Crystal, Space group, Case, Method, Result
(310)-oriented Cu2GaO7PrSr2 surface, Ima2, "top layer Cu, then Sr and, on the other side, top layer Cu, then Ga", r²SCAN, mean specific surface energy 1.24 J m⁻²; azimuthally averaged mean surface stress (tensile > 0) -0.1 N/m
(001)-oriented Ba2CoCu2LaO7 surface, Pmmm, "top layer Cu, then 2 O and, on the other side, top layer Ba, then O", r²SCAN, mean specific surface energy 1.00 J m⁻²; azimuthally averaged mean surface stress (tensile > 0) 1.2 N/m
YRh2GeSi, I4mm, "(101) surface, ending in Y over Rh and, on the other side, ending in Rh over Si", r²SCAN, mean specific surface energy 1.87 J m⁻²; azimuthally averaged mean surface stress (tensile > 0) 0.8 N/m
SrPt2Ge2, P4/nmm, "(001) surface, ending in half a plane of Sr over Pt and, on the other side, ending in half a plane of Sr over Ge", r²SCAN, mean specific surface energy 1.07 J m⁻²; azimuthally averaged mean surface stress (tensile > 0) 0.0 N/m
Heusler Co2TiSn, Fm-3m, "(100) surface, ending in TiSn over 2 Co and, on the other side, ending in 2 Co over TiSn", r²SCAN, mean specific surface energy 2.38 J m⁻²; azimuthally averaged mean surface stress (tensile > 0) 2.6 N/m
LaRhP, I41md, "(101) surface, ending in La over Rh and, on the other side, ending in La over P", r²SCAN, mean specific surface energy 1.30 J m⁻²; azimuthally averaged mean surface stress (tensile > 0) 1.3 N/m
(0001)-oriented NiAs-type BiNi surface, P63/mmc, "top layer Bi, then Ni and, on the other side, top layer Ni, then Bi", r²SCAN, mean specific surface energy 1.10 J m⁻²; azimuthally averaged mean surface stress (tensile > 0) 1.4 N/m
(001)-oriented FO5V3 surface, Pmn21, "top layer O, then V and, on the other side, top layer F, then V", r²SCAN, mean specific surface energy 0.86 J m⁻²; azimuthally averaged mean surface stress (tensile > 0) 0.0 N/m
(01-12)-oriented GePd3Sr2 surface, R-3m, "top layer PdGe, then Sr and, on the other side, top layer Sr, then 2 Pd", r²SCAN, mean specific surface energy 0.78 J m⁻²; azimuthally averaged mean surface stress (tensile > 0) 1.7 N/m
(11-2)-oriented Ag2CdSSe3Sn surface, Cm, "top layer Ag, then S and, on the other side, top layer Se, then Sn, Se and Ag", r²SCAN+rVV10, mean specific surface energy 0.48 J m⁻²; azimuthally averaged mean surface stress (tensile > 0) 0.4 N/m
(100)-oriented CaO4Pt2 surface, P42/mmc, "top layer Ca, then PtO4 and, on the other side, top layer PtO4, then CaPt2", r²SCAN, mean specific surface energy 0.73 J m⁻²; azimuthally averaged mean surface stress (tensile > 0) -0.6 N/m
LaTiGe3, P63/mmc, "(10-11) surface, ending in 2 Ge over Ti and, on the other side, ending in Ge over La", r²SCAN, mean specific surface energy 1.29 J m⁻²; azimuthally averaged mean surface stress (tensile > 0) 0.7 N/m
(001)-oriented AgCuGeHgTe4 surface, I-4, "top layer 2 Te, then AgCu and, on the other side, top layer HgGe, then 2 Te", r²SCAN+rVV10, mean specific surface energy 0.64 J m⁻²; azimuthally averaged mean surface stress (tensile > 0) 0.6 N/m
(101)-oriented AlBaMgZn2 surface, I-4m2, "top layer a half layer of Ba, then Mg and, on the other side, top layer a half layer of Ba, then Al", r²SCAN, mean specific surface energy 0.88 J m⁻²; azimuthally averaged mean surface stress (tensile > 0) 0.4 N/m
(0001)-oriented FeGa2Hf6 surface, P-62m, "top layer Hf3Ga2, then Hf3Fe and, on the other side, top layer Hf3Fe, then Hf3Ga2", r²SCAN, mean specific surface energy 1.94 J m⁻²; azimuthally averaged mean surface stress (tensile > 0) 1.9 N/m
Cs2In2(Te4O10)(TeO3)2, P-1, "(012) surface, ending in O over half a plane of Te and Cs and, on the other side, ending in O over half a plane of Te, O, O and O", r²SCAN, mean specific surface energy 0.36 J m⁻²; E − E_VBM of occupied surface states 0.63 eV; azimuthally averaged mean surface stress (tensile > 0) 0.6 N/m